silver cadmium titanium telluride (Ag2CdTiTe4) in #121
functional: DFT (r2SCAN)
shear modulus: 10 GPa
Young's modulus: 27 GPa